formula & space group & theory & result & observed \\
\hline
Al$_{6}$Fe$_{3}$MoSi$_{2}$ & P4/mmm & r2SCAN & ρ$_{calc}$ 5.12 g/cm³; energy relative to competing phases 40 meV per atom; cohesive energy of the solid 4.48 eV/atom; N(E$_{F}$) 0.17 per eV per atom & - \\
RhYLa$_{2}$O$_{6}$ & P4/mcc & r2SCAN & ρ$_{calc}$ 6.84 g/cm³; energy relative to competing phases 163 meV per atom; cohesive energy of the solid 6.37 eV/atom & - \\
Cr$_{2}$CaSe$_{4}$ & Fd$\bar{3}$m & r2SCAN+rVV10 & ρ$_{calc}$ 4.54 g/cm³; energy relative to competing phases 141 meV per atom; cohesive energy of the solid 4.05 eV/atom & - \\
Sr2Ge2Si & Pmmn & r2SCAN & ρ$_{calc}$ 4.14 g/cm³; energy relative to competing phases -8 meV per atom; cohesive energy of the solid 3.80 eV/atom; N(E$_{F}$) 0.22 per eV per atom & - \\
CdAl2SnAs4 & I-4 & r2SCAN+rVV10 & ρ$_{calc}$ 4.84 g/cm³; energy relative to competing phases 13 meV per atom; cohesive energy of the solid 3.45 eV/atom & - \\
Ga$_{5}$Ge$_{2}$ & Cmce & r2SCAN & ρ$_{calc}$ 5.78 g/cm³; energy relative to competing phases 54 meV per atom; cohesive energy of the solid 3.08 eV/atom; N(E$_{F}$) 0.17 per eV per atom & - \\
MnGeS3 & C2 & r2SCAN+rVV10 & ρ$_{calc}$ 3.34 g/cm³; energy relative to competing phases 113 meV per atom; cohesive energy of the solid 3.93 eV/atom & - \\
CuVSi$_{2}$ & Pmma & r2SCAN & ρ$_{calc}$ 5.65 g/cm³; energy relative to competing phases 99 meV per atom; cohesive energy of the solid 4.73 eV/atom; N(E$_{F}$) 0.36 per eV per atom & - \\
FeNbO2F4 & P21/c & r2SCAN+U+rVV10 & ρ$_{calc}$ 4.03 g/cm³; energy relative to competing phases 10 meV per atom & - \\
Co2NbMoS6 & R-3m & r2SCAN+rVV10 & ρ$_{calc}$ 5.05 g/cm³; cohesive energy of the solid 4.98 eV/atom; N(E$_{F}$) 0.177 per eV per atom & - \\
ordered Sc$_{0.5}$Ga$_{0.5}$N & Pmn2$_{1}$ & r2SCAN & ρ$_{calc}$ 5.17 g/cm³; energy relative to competing phases 50 meV per atom; cohesive energy of the solid 5.48 eV/atom & - \\
AuCuFe$_{2}$P$_{2}$ & Cm & r2SCAN+rVV10 & ρ$_{calc}$ 9.45 g/cm³; energy relative to competing phases 122 meV per atom; cohesive energy of the solid 4.36 eV/atom & - \\
TiCrPt$_{2}$O$_{6}$ & Cmmm & r2SCAN+U & ρ$_{calc}$ 8.60 g/cm³; energy relative to competing phases 142 meV per atom; N(E$_{F}$) 0.24 per eV per atom & - \\
Pt$_{9}$Si & P4/m & r2SCAN & ρ$_{calc}$ 19.69 g/cm³; energy relative to competing phases 105 meV per atom; cohesive energy of the solid 5.72 eV/atom; N(E$_{F}$) 0.93 per eV per atom & - \\
Sn$_{9}$Ni$_{5}$Fe$_{4}$ & Cmmm & r2SCAN & ρ$_{calc}$ 8.29 g/cm³; energy relative to competing phases 86 meV per atom; cohesive energy of the solid 3.96 eV/atom; N(E$_{F}$) 0.39 per eV per atom & - \\
TaCu$_{3}$Se$_{3}$S & R3m & r2SCAN & ρ$_{calc}$ 5.98 g/cm³; energy relative to competing phases -1 meV per atom; cohesive energy of the solid 4.40 eV/atom & - \\
MoGa$_{2}$BaS$_{6}$ & P1 & r2SCAN & ρ$_{calc}$ 3.70 g/cm³; energy relative to competing phases 53 meV per atom; cohesive energy of the solid 4.33 eV/atom & - \\
MoGaO$_{2}$ & P2$_{1}$/m & r2SCAN & ρ$_{calc}$ 6.99 g/cm³; energy relative to competing phases 85 meV per atom; cohesive energy of the solid 5.17 eV/atom; N(E$_{F}$) 0.10 per eV per atom & - \\
VRuAlO$_{5}$ & P4/nmm & r2SCAN+U & ρ$_{calc}$ 4.39 g/cm³; energy relative to competing phases 250 meV per atom & - \\
Cs2HgS & Fm-3m & r2SCAN+rVV10 & ρ$_{calc}$ 5.74 g/cm³; energy relative to competing phases 75 meV per atom; cohesive energy of the solid 2.24 eV/atom & - \\
TiMn$_{2}$Ge & Fm$\bar{3}$m & r2SCAN+rVV10 & ρ$_{calc}$ 6.93 g/cm³; energy relative to competing phases 151 meV per atom; cohesive energy of the solid 4.28 eV/atom; N(E$_{F}$) 0.54 per eV per atom & - \\
Ni$_{2}$Ta$_{4}$Cu$_{10}$LiS$_{16}$ & P$\bar{4}$m2 & r2SCAN+rVV10 & ρ$_{calc}$ 5.16 g/cm³; energy relative to competing phases 42 meV per atom; cohesive energy of the solid 4.80 eV/atom; N(E$_{F}$) 0.25 per eV per atom & - \\
NiPd2F6 & P21/c & r2SCAN+U & ρ$_{calc}$ 5.50 g/cm³; energy relative to competing phases 13 meV per atom & - \\
Ga$_{2}$BeSiN$_{4}$ & Pc & r2SCAN & ρ$_{calc}$ 4.95 g/cm³; energy relative to competing phases 22 meV per atom; cohesive energy of the solid 5.17 eV/atom & - \\
CoNiYO$_{4}$ & Pnma & r2SCAN+U & ρ$_{calc}$ 6.39 g/cm³; energy relative to competing phases 60 meV per atom & - \\
yttrium iron garnet (Fe$_{5}$Y$_{3}$O$_{12}$) & - & r2SCAN+U & ρ$_{calc}$ 5.15 g/cm³; energy relative to competing phases -4 meV per atom & density = 5.13 g/cm³ (garnet, single crystal) \\
La7Ga3 & P63mc & r2SCAN & ρ$_{calc}$ 5.98 g/cm³; cohesive energy of the solid 4.02 eV/atom; N(E$_{F}$) 0.829 per eV per atom & - \\
TcBaO$_{3}$ & Pm$\bar{3}$m & r2SCAN & ρ$_{calc}$ 7.17 g/cm³; energy relative to competing phases -70 meV per atom; cohesive energy of the solid 5.78 eV/atom & - \\
Al$_{2}$HgO$_{4}$ & P2$_{1}$/c & r2SCAN+rVV10 & ρ$_{calc}$ 6.70 g/cm³; cohesive energy of the solid 5.34 eV/atom & - \\
Ga$_{4}$CrGe & I4/mcm & r2SCAN & ρ$_{calc}$ 6.42 g/cm³; energy relative to competing phases 152 meV per atom; cohesive energy of the solid 3.06 eV/atom; N(E$_{F}$) 0.50 per eV per atom & - \\
WSr$_{2}$O$_{4}$S & P$\bar{1}$ & r2SCAN & ρ$_{calc}$ 5.15 g/cm³; cohesive energy of the solid 5.94 eV/atom & - \\
AlCo$_{2}$Pr$_{2}$ & C2/c & r2SCAN & ρ$_{calc}$ 6.84 g/cm³; energy relative to competing phases 106 meV per atom; N(E$_{F}$) 0.74 per eV per atom & - \\